First-principles data

According to r2SCAN, Ti4AlC2Bi [P-6m2] has a nearest neighbours (Ti–C) of 2.13 Å, a nearest neighbours (Ti–Al) of 2.90 Å and a nearest neighbours (Ti–Bi) of 3.00 Å.
According to r2SCAN, Ca3Ni4Ga2 [C2/m] has a nearest neighbours (Ni–Ga) of 2.37 Å and a nearest neighbours (Ca–Ni) of 2.84 Å.